DFT results

1. third intermediate in the aqueous oxidation of the In-N bond of In(OH)2(H2O)-NH2 (a cluster model of InN) by Br2, 3 further explicit waters, etchant at 1 mol/L, multistep oxidation; at this point: with the bond whole and a new group other than water on the metal after the oxidant has split: ωB97M-V/SMD//B3LYP-D4 In-Br Wiberg bond order (new bond) 0.67